When SrO-terminated tetragonal SrTiO3(001), initially bare, with 2.5 O per nm² each replaced by 2 F (1.21 nm² surface cell) is calculated with r2SCAN+rVV10, the mean Bader charge (added F bonded to 2 Sr) is -0.85 e and the mean F-Sr bond length (added F bonded to 2 Sr) is 2.346 Å.
When Ge(110), with one H on each top Ge atom, after replacing 8.8 H per nm² by Cl (1.36 nm² cell) is calculated with r2SCAN+rVV10, the mean Bader charge (added Cl bonded to 1 Ge) is -0.50 e and the mean Cl-Ge bond length (added Cl bonded to 1 Ge) is 2.144 Å.